Task: estimate the DFT (r2SCAN) result for the (100) Cu2BaSi2O7 surface (space group No. 62) (O termination above a half layer of Ba2Si4, 2 O and 2 O).
Answer: surface energy 0.83 J/m2

Task: estimate the DFT (r2SCAN) result for the (100) surface of Sc3MgO (space group Pm-3m) (ending in ScMg over Sc2O and, on the other side, ending in Sc2O over ScMg).
Answer: mean surface energy 1.26 J/m² and mean tensile surface stress averaged over directions 1.5 N/m